First-principles data

PBEsol run on orthorhombic La3LuPt4Sn2 (space group Amm2) finished: theoretical density = 11.61 g/cm³, mean nearest-neighbor separation = 2.871 angstrom, unit cell dimension a = 3.773 angstrom, b = 11.09 angstrom, c = 11.01 angstrom, mean radius of the first coordination shell around the platinum site = 2.982 angstrom
PBEsol run on tetragonal lithium orthotantalate (space group P-421m) finished: theoretical density = 5.801 g/cm³, mean nearest-neighbor separation = 1.913 angstrom, unit cell dimension a = 4.973 angstrom, c = 6.151 angstrom
PBEsol run on hexagonal Rh3GaGe2 (space group P6/mmm) finished: theoretical density = 8.876 g/cm³, mean nearest-neighbor separation = 2.523 angstrom, unit cell dimension a = 5.402 angstrom, c = 3.876 angstrom, average nearest-neighbor distance at the 10-coordinate Rh site = 2.616 angstrom
PBEsol run on monoclinic MnAg10 (space group C2/m) finished: theoretical density = 10.41 g/cm³, mean nearest-neighbor separation = 2.834 angstrom, unit cell dimension a = 14.60 angstrom, b = 4.017 angstrom, c = 6.401 angstrom, conventional-cell β = 105.4 deg
r²SCAN run on rhombohedral Ga5N2Sb3 (space group R3m) finished: theoretical density = 5.736 g/cm³, mean nearest-neighbor separation = 2.267 angstrom, unit cell dimension a = 3.911 angstrom, c = 48.63 angstrom, average nearest-neighbor distance at the 4-coordinate Sb site = 2.569 angstrom
r²SCAN run on cubic niobium (space group Pm-3n) finished: theoretical density = 8.335 g/cm³, mean nearest-neighbor separation = 2.723 angstrom, unit cell dimension a = 5.291 angstrom, mean radius of the first coordination shell around the niobium site = 3.048 angstrom [expt.: Nb (bc cubic, Im-3m): density = 8.57 g/cm³ (293 K)]
r²SCAN run on tetragonal Fe6ZnGe (space group P4/mmm) finished: theoretical density = 8.174 g/cm³, mean nearest-neighbor separation = 2.567 angstrom, unit cell dimension a = 3.640 angstrom, c = 7.253 angstrom, average nearest-neighbor distance at the 12-coordinate Zn site = 2.568 angstrom
r²SCAN run on monoclinic WVSiGe3 (space group C2) finished: theoretical density = 9.152 g/cm³, mean nearest-neighbor separation = 2.526 angstrom, unit cell dimension a = 4.714 angstrom, b = 8.647 angstrom, c = 4.882 angstrom, conventional-cell β = 118.8 deg
HSE06 run on monoclinic Ag2CdGeSSe3 (space group Cm) finished: theoretical density = 5.400 g/cm³, mean nearest-neighbor separation = 2.410 angstrom, unit cell dimension a = 8.188 angstrom, b = 8.300 angstrom, c = 7.290 angstrom, conventional-cell β = 123.8 deg
PBEsol run on monoclinic Co4CuPt3 (space group Cm) finished: theoretical density = 14.66 g/cm³, mean nearest-neighbor separation = 2.439 angstrom, unit cell dimension a = 5.216 angstrom, b = 7.973 angstrom, c = 4.995 angstrom, conventional-cell β = 105.3 deg
PBEsol run on orthorhombic uranium disilicide (space group Cmmm) finished: theoretical density = 10.24 g/cm³, mean nearest-neighbor separation = 2.668 angstrom, unit cell dimension a = 3.737 angstrom, b = 11.78 angstrom, c = 4.334 angstrom, average nearest-neighbor distance at the 12-coordinate Si site = 2.833 angstrom [expt.: USi2 (phase not stated): density = 8.98 g/cm³]
r²SCAN run on orthorhombic Mn5Pt (space group Pmmm) finished: theoretical density = 11.45 g/cm³, mean nearest-neighbor separation = 2.306 angstrom, unit cell dimension a = 2.532 angstrom, b = 3.923 angstrom, c = 6.857 angstrom, average nearest-neighbor distance at the 14-coordinate Pt site = 2.641 angstrom
r²SCAN run on WAu3Ni (space group C2/c) finished: theoretical density = 17.58 g/cm³, mean nearest-neighbor separation = 2.642 angstrom, unit cell dimension a = 4.859 angstrom, b = 13.86 angstrom, c = 4.856 angstrom, conventional-cell β = 105.7 deg
PBEsol run on TiCo (space group Pm-3m), -2% biaxial strain in the (110) plane finished: theoretical density = 7.107 g/cm³, mean nearest-neighbor separation = 2.495 angstrom, minimum distance from Co to its nearest neighbors = 2.495 angstrom, maximum distance from Co to its first-shell neighbors = 2.568 angstrom, ε_⊥ (normal to the (110) plane) = 2.239 %
r²SCAN run on orthorhombic RbAg3F6 (space group Cmmm) finished: theoretical density = 5.170 g/cm³, mean nearest-neighbor separation = 2.185 angstrom, unit cell dimension a = 8.013 angstrom, b = 11.77 angstrom, c = 3.562 angstrom, average nearest-neighbor distance at the 8-coordinate Rb site = 2.863 angstrom
r²SCAN+D3(BJ) run on In2Ga2Te3Se3 (space group Cm) finished: theoretical density = 5.698 g/cm³, mean nearest-neighbor separation = 2.573 angstrom, unit cell dimension a = 20.99 angstrom, b = 4.067 angstrom, c = 6.791 angstrom, conventional-cell β = 96.19 deg